First-principles data

Within one-shot HSE06 on r2SCAN+rVV10 orbitals and geometries, a vacuum-separated HfO2 (110) slab containing 8 cation planes and constructed from the non-centrosymmetric orthorhombic structure (space group Pca2_1) (c as the polar axis, biaxial strain of -3%, no adsorbates) (remark: not checked against measurements; it may have no barrier to the lower form; only metastable) is found to have a surface energy σ (mean of both faces, relative to the equally strained crystal) of 1.84 J/m^2 and a total energy referenced to the zero-strain bulk monoclinic phase (space group P21/c) of 664.5 meV per cation.
a t-ZrO2 (100) slab in vacuum (P42/nmc, 8 cation layers) (indices for (a, b, c) = (3.6, 3.6, 5.2) Å, 3 HCl(ads) per 37 Å² on each side) was studied in one-shot HSE06 on r2SCAN+rVV10 orbitals and geometries (remark: not checked against measurements), where its surface energy σ (mean of both faces, relative to the crystal and free HCl at 0 K) equals -0.26 J/m^2, its E_rel w.r.t. monoclinic P21/c bulk and HCl(g) at 0 K equals 20.2 meV per cation and its parent bulk phase energy with the monoclinic (P21/c) bulk set to zero equals 96.6 meV per cation.